O2SbSc (R-3m) (element: Sb) was studied in r2SCAN, calibrated, where its isomer shift of ¹²¹Sb equals -5.89 mm/s.